Calculations on a chromium-for-silicon substitution in titanium silicocarbide in P6₃/mmc with PBEsol on r²SCAN geometries yield a magnetic moment of Cr of 1.76 μB.
With rev-vdW-DF2, we obtain for the band of the bend of OH bonded to Si (mixed with the Si-O stretch of OH bonded to Si; motion of the slab's own bonds; the highest in wavenumber of 3 such; one mode per cell) at the reacting site before the step O-H* + O-MoOCl3* → (O)2MoOCl2* + HCl (earlier: MoOCl4 binds at O-H and loses Cl as HCl) on amorphous SiO2 with 4.1 OH per nm² (1.5 nm² cell) (remark: such values missed their lab check in r2SCAN+rVV10; one small patch, and a learned potential made the glass) a harmonic wavenumber of 964 cm-1.
With DFT-r2SCAN, we obtain for an O atom (bonded to 3 Ga; 2.97 Å from the defect) at an O vacancy (charge +2; the missing O was bonded to 2 Ga and 1 Zn; nearest metals Ga at 1.8 Å, Zn at 2.3 Å, Ga at 2.4 Å, Ga at 3.1 Å and Ga at 3.1 Å) in gallium zinc oxide (amorphous, 2 Ga per 1 Zn) (remark: not checked against measurements; a learned potential made the glass; without the cell's charged background, about 0.2 eV higher per unit of positive charge; with the core hole its sign may differ) an initial-state O 1s binding-energy shift (relative to its element's mean in the defect-free film) of 0.77 eV and an initial-state O 1s binding-energy shift (relative to the same atom without the defect) of 0.29 eV.
With r²SCAN-D4//ωB97X-D3(BJ), we obtain for the gas-phase dissociative ionization e⁻ + Cr(CO)4(PMe3) → Cr(CO)4 + PMe3⁺ + 2 e⁻ (remark: not checked against measurements) a thermochemical threshold energy at 0 K of 9.55 eV.
With binary-encounter-Bethe (BEB) theory on G0W0 levels//ωB97X-D3(BJ), we obtain for gaseous Ru(cod)(CO)3 (name: tricarbonyl(1,5-cyclooctadiene)ruthenium) (remark: not checked against measurements) a total electron-impact ionization cross section at 50 eV of 34.5 Å², a total electron-impact ionization cross section at 70 eV of 36.8 Å², a total electron-impact ionization cross section at 100 eV of 36.2 Å², a total electron-impact ionization cross section at 200 eV of 29.2 Å², a total electron-impact ionization cross section at 500 eV of 17.4 Å² and a total electron-impact ionization cross section at 1000 eV of 10.6 Å².
Calculations on an added Al atom (bonded to 5 O at 1.82 to 2.10 Å and 1 N at 2.32 Å; 2.4 Å into the monoclinic ZrO2(010) from the electrode's outer plane) at Al on Zr's site (2.4 Å into the monoclinic ZrO2(010) from the electrode's outer plane) in a stack of metal-insulator-metal stack of monoclinic (010) ZrO₂ with (001) TiN electrodes with PBEsol ΔSCF on r²SCAN geometries (remark: atoms' shifts narrowly missed their lab check; one small model of the interface; the stack has a lower, rebuilt form; includes a wider rearrangement of the stack; the stack's own moments are left out; the oxide's binding energies are probably too high) yield a core-level Al 2p binding energy (from the Fermi level, calibrated to one measured line) of 74.85 eV.
With LDA + Landauer transport, we obtain for cobalt at a Σ5 coincidence-site-lattice symmetric tilt boundary in fcc Ir, (310) plane and [001] tilt axis (occupying Ir lattice sites, 1.07 solutes per nm²) (remark: the same calculation in r2SCAN missed its lab check on pure metals' clean boundaries; the solute hardly binds there; the solute's site lies off the boundary plane; what a magnetic solute adds depends strongly on the functional; the functionals differ on the solute's moment; may not be converged) a specific resistance of one spin channel alone (spin up) of 1.55 fΩ m² and a specific resistance of one spin channel alone (spin down) of 1.56 fΩ m².
With PBE0-D3(BJ)/SMD//B3LYP-D4, we obtain for the breaking of the Si-O bond of Si(OH)₃-OH with H₃PO₄ as the aqueous etchant (associative path, 1 extra explicit water, 1 M etchant) (remark: this method missed its lab check; the change with temperature is unreliable) a log10 of the Eyring rate per bond in s⁻¹ (80 °C, 1 mol/L of etchant) of 3.6 and a log10 of the Eyring rate per bond in s⁻¹ (160 °C, 1 mol/L of etchant) of 3.4.
With r²SCAN+rVV10//rev-vdW-DF2, we obtain for RhCl adsorbed on Al/Rh-terminated RhAl(110) precovered with 5.9 Al(CH3) per nm² (1.01 nm² cell) (remark: the same calculation in rev-vdW-DF2 missed its lab check on clean surfaces) a formation energy (against Rh(s), HCl(g) and H2(g)) of -1.48 eV and a change in adsorption energy from the clean surface (positive if weaker) of -1.23 eV.
Calculations on a sulfur-for-oxygen substitution next to an oxygen monovacancy in beta-gallia in C2/m (charge +1, spin 1/2, on the O site with 3 Ga at a mean 1.91 Å and the O site with 3 Ga at a mean 1.91 Å, about C1 symmetry, nucleus: Ga with 3 O at 1.85 to 1.89 Å, with the most spin) with DD-PBE0 on HSE06 geometries (remark: this charge is never the stable one; the isotropic part lacks core polarization) yield an isotropic ⁶⁹Ga hyperfine coupling a of 2140 MHz and an axial ⁶⁹Ga hyperfine coupling b (A∥ = a + 2b) of 64.1 MHz.
With r²SCAN on HSE06 geometries, we obtain for Y on Ti's site next to Y on Ti's site in anatase TiO2 in I41/amd (charge -1, spin 1/2, about C1 symmetry, nucleus: Ti with 6 O at 1.80 to 2.25 Å, 2.25 Å from the atom with the most spin) a quadrupole coupling eQVzz/h of ⁴⁷Ti of -35.0 MHz and a net spin on the atom (in its Voronoi cell) of -0.011 electrons.
With HISS, we obtain for a near-interface N dangling bond back-bonded to two Si and one Ga for Si₃N₄ on polar Al₀.₂₅Ga₀.₇₅N faces (1.4 Å into the amorphous Si3N4 from interface 1, the metal face, (0001), of Al0.25Ga0.75N against Si3N4, total charge 0, reaction: N-H + H′2 → N-H′ + HH′) (remark: one path at one site in one model; not checked against measurements) a forward barrier of 1.97 eV, a reverse barrier of 1.97 eV and a reaction energy (final less initial state) of 0.00 eV.